Calculated properties

Within r²SCAN+U, O6ReSr2Ti in Fm-3m is found to have a ΔEf of -2.94 eV/atom.

Within HSE06 hybrid DFT, BGeLiO3 in P-1 is found to have a ΔEf of -2.05 eV/atom.

Ba2Co4O11Y2 in P4/mmm was studied in r2SCAN meta-GGA, where its ΔEf equals -2.27 eV/atom.

Within r2SCAN meta-GGA, NiW in I4_1/amd is found to have a ΔEf of 0.23 eV/atom.

Within r2SCAN meta-GGA, ZrZnAl2 in P4/mmm is found to have a ΔEf of -0.52 eV/atom.

monoclinic Ga2S3 in Cc was studied in r²SCAN+D4, where its ΔEf equals -0.82 eV/atom. In experiments on it, the formation enthalpy is -122.8 kcal/mol (298 K).

Within r2SCAN meta-GGA, BeEuF5Li in P3 is found to have a ΔEf of -3.61 eV/atom.

B6CrEuRe in Imm2 was studied in DFT (PBE), where its ΔEf equals -0.45 eV/atom.

RhRu in P-6m2 was studied in r2SCAN meta-GGA, where its ΔEf equals 0.03 eV/atom.

Within r²SCAN+rVV10, Br6CuInRb2 in Fm-3m is found to have a ΔEf of -1.28 eV/atom.

Within r2SCAN meta-GGA, Ba2F7Y in Immm is found to have a ΔEf of -4.29 eV/atom.

CsO3Pa in Fd-3m was studied in r2SCAN meta-GGA, where its ΔEf equals -3.30 eV/atom.